α-cristobalite SiO2(101) with a single-silanol density of 4.9 nm⁻², band of the O-H stretch of weakly hydrogen-bonded OH bonded to Si (the lower in wavenumber of 2 such; one mode per cell) at the reacting site after the step O-Hf(C5H5)(OH)2* + H2O → O-Hf(OH)3* + CpH (earlier: HfCp(NMe2)3 binds at O-H and loses NMe2 as HNMe2, then H2O replaces the grafted group's NMe2 with OH, releasing HNMe2 (twice)), computational cell 1.6 nm² in area | r²SCAN+rVV10 (remark: such values missed their lab check in r2SCAN+rVV10; the product may have lower forms; rough for a hydrogen-bonded group) | anharmonic frequency (Morse estimate) 3514 cm-1
tetragonal TiAl3 (I4/mmm), vacancy-mediated migration of ruthenium, starting from Ru_Al + V_Al, lowest-energy pair with Ru moved to the Ti site | RPBE on r²SCAN geometries (remark: not checked against measurements; an upper bound; activation energies built on it missed their lab check) | activation energy for migration within the (001) plane 1.51 eV | upper-bound activation energy for migration in three dimensions 2.05 eV | highest saddle-point energy for solute jumps, relative to the most stable solute–vacancy pair 1.46 eV
amorphous Ga-Zn oxide (Ga:Zn = 5:1), O atom (bonded to 3 Ga at 1.85 to 1.92 Å), defect-free, quenched sample 5 | HSE06 on r²SCAN geometries (remark: such values missed their lab check; a learned potential made the glass) | C_Q(¹⁷O) 5.46 MHz
amorphous In-Ga-Zn-O (In:Ga:Zn = 2:1:3), Zn atom (bonded to 4 O; to 5 O without the defect; 2.31 Å from the defect) at an O vacancy (charge 0; the missing O was bonded to 2 In and 1 Zn; nearest metals In at 2.0 Å, Zn at 2.3 Å, In at 2.6 Å, Zn at 2.6 Å and In at 3.0 Å) | DFT-r2SCAN (remark: not checked against measurements; a learned potential made the glass; it may ionize in a larger cell; with the core hole its sign may differ) | initial-state ΔBE(Zn 1s) vs. the Zn mean in the defect-free film 0.89 eV | change in the atom's initial-state Zn 1s binding energy on introducing the defect 0.48 eV
interstitial La in amorphous GeO2, charge state +1, EF at midgap, averaged over the lowest-energy site of each cell | DD-PBE0 on r²SCAN geometries (remark: not checked against measurements; a learned potential made the glass) | E_sol (ref. free La atom) -10.56 eV
GeS2 (amorphous), one Ne atom, at one cell's bottleneck, in a ring of 9 Ge and 9 S atoms, centred 2.63 Å from the nearest atom of the undisturbed glass, closest contact Ne to S 2.94 Å, at the transition state | r²SCAN+rVV10 (remark: a learned potential made the glass) | atoms-in-molecules (AIM) charge on neon -0.04 e | displacement of the most displaced atom of the amorphous host 0.32 Å | strain energy E_strain of the host glass 0.07 eV
monoclinic HfO2 (P21/c), Sc on Hf's site next to Sc on Hf's site, charge -1, spin 1/2, about C1 symmetry, nucleus: O with 2 Hf at 2.03 to 2.11 Å and 1 Sc at 2.06 Å, 2.81 Å from the atom with the most spin | DFT-HSE06 (remark: this charge is never the stable one) | smallest-magnitude principal value of the ¹⁷O hyperfine tensor -0.33 MHz | principal component of A(¹⁷O) with the second-largest magnitude -0.64 MHz | principal component of A(¹⁷O) with the largest absolute value -20.0 MHz | core contribution to the ¹⁷O Fermi contact term 5.37 MHz
bilayer of GaSe-type GaInTe2 (Te-Ga-In-Te from the bottom) with its upper layer shifted 5/6 of the cell's long diagonal from AbbA AbbA stacking, sites lettered from the bottom, anions in capitals, AbbA BccB is at 1/3 | r²SCAN+rVV10 (remark: not checked against measurements) | E − E(AbbA BccB) 59.10 meV per unit cell | d_int (distance between the layers' facing atomic planes) 3.935 Å | electrostatic potential difference (vacuum above minus vacuum below) -212.0 mV
zinc-blende GaAs (F-43m), tungsten-for-gallium substitution, charge 0, spin 1/2, about D2d symmetry, nucleus: As with 4 Ga at 2.45 to 2.46 Å, 4.71 Å from the atom with the most spin, mean of 8 alike | DFT-HSE06 (remark: the ground state is unsure; the isotropic part lacks core polarization; in a test radical the isotropic part was over 25% off the all-electron value) | ⁷⁵As hyperfine principal component A1 (ordered by increasing magnitude) -0.15 MHz | intermediate-magnitude principal value of the ⁷⁵As hyperfine tensor -0.26 MHz | arsenic-75 hyperfine tensor eigenvalue with the largest absolute value 2.80 MHz
gaseous WCl5(NHMe2), name: pentachloro(dimethylamine)tungsten | binary-encounter-Bethe (BEB) theory on G0W0 levels//ωB97X-D3(BJ) (remark: not checked against measurements) | maximum total electron ionization cross section σ_max 31.4 Å² | electron energy at the ionization cross section maximum 70 eV
tetragonal SrTiO3 (I4/mcm), technetium-for-titanium substitution, charge +1, spin 1, about C1 symmetry, nucleus: O with 1 Tc at 1.97 Å, 1 Ti at 1.99 Å and 2 Sr at 2.69 to 2.70 Å, 1.97 Å from the atom with the most spin | r²SCAN on HSE06 geometries (remark: some of the distortion may be the host's own) | ¹⁷O quadrupole coupling constant -3.29 MHz | Voronoi spin population of the atom 0.113 electrons
gaseous InFCl2, name: dichlorofluoroindium | G0W0@ωB97X-D3(BJ)//ωB97X-D3(BJ) | binding energy of occupied level 1, counted from the highest, with levels of like energy grouped 12.3 eV